formula  symmetry  theory  volume [Å³ per atom]
ReMoPSb3  Cm  HSE06 hybrid DFT  19
Ta$_{2}$Ru$_{2}$Al  P4/mbm  DFT (PBEsol)  16